DFT results

HfZr3Ga4Sb4 (I4mm) / GGA-PBEsol / lowest zone-center optical phonon frequency (negative if imaginary): 61.05 1/cm
monoclinic ordered In$_{0.5}$Ga$_{0.5}$S$_{0.75}$Se$_{0.25}$ (Cm) / GGA-PBEsol (remark: doubtful: it includes the strain energy of another functional's geometry) / E$_{form}$: -0.57 eV per atom